Calculated properties

compound	space group	functional	remark	heat of formation [eV atom⁻¹]
Sr₂AuBiO₆	C2/m	DFT-LDA	-	-1.99
Pt₄Al₃Ga	Im3̄m	PET-OMat-S (machine-learned potential)	-	-0.81
Hf₄AlPb	I422	r2SCAN meta-GGA	-	-0.20
PtAgCu2	P2/m	DFT-LDA	-	0.03
Mg₂Cd₂Zn₂Se₅S	C2	DFT (PBEsol)	-	-0.83
CaMnSe2O8	C2/m	HSE06 hybrid DFT	-	-1.43
V₂CGe	R3̄m	optB86b-vdW	-	-0.47
PdAuMg	I4mm	SOGGA11	-	-0.51
TiPdS₂	P6̄m2	r2SCAN meta-GGA	-	-1.04
SnTi₂S₂Se₄	C2	optB86b-vdW	doubtful: it includes the strain energy of another functional's geometry	-0.91
CaPdZnGa	R3m	DFT (PBEsol)	-	-0.53
Ba2Ag2SeTeF2	P4mm	r2SCAN+D3(BJ)-ATM	-	-2.25
SrYZn	P4/nmm	AM05	-	-0.07
Ba3P2O2S6	P-3m1	DFT (PBEsol)	-	-1.72
SrCaI₃Br	C2/m	r2SCAN meta-GGA	doubtful: it includes the strain energy of another functional's geometry	-2.16
PtPdCuSn	I-4m2	MACE-MPA-0 (machine-learned potential)	-	-0.39
Ge₃Sn₂SeTe₄	I4mm	optB88-vdW	doubtful: it includes the strain energy of another functional's geometry	-0.17
FrCs₂I₃F₆	C2/m	r2SCAN meta-GGA	-	-2.03
Mg₃HfZr₂Ni₆	Immm	r2SCAN+rVV10	-	-0.30
Ga4SiGeS2	I-4	DFT-LDA	doubtful: it includes the strain energy of another functional's geometry	-0.32
FeCu₄In	F4̄3m	GAM	not the ground state	0.12
MgCd₂ZnS₄	R3m	WC	-	-0.88
Mo2PtRh	Pmm2	HSE06 hybrid DFT	doubtful: it includes the strain energy of another functional's geometry	-0.31
cherepanovite (RhAs)	-	r2SCAN meta-GGA	-	-0.53
Au₅AgAl	P4/mmm	DFT (PBEsol)	-	-0.16
KRbTlI₃	C2/c	r2SCAN+SOC	doubtful: it includes the strain energy of another functional's geometry	-1.48
NbMoW₁₀	P1̄	DFT (PBEsol)	-	-0.03
La₄S₂TeSeH₄	C2/m	r2SCAN meta-GGA	-	-1.73
Na2NiO2	R-3m	DFT (PBEsol)	-	-0.90
InAl₃AsSb₃	R3m	mBEEF	-	-0.31
Sr₂Al₃Ge	R3̄m	r2SCAN meta-GGA	-	-0.35
KScIn2Br6	R3	PET-OMat-S (machine-learned potential)	-	-1.45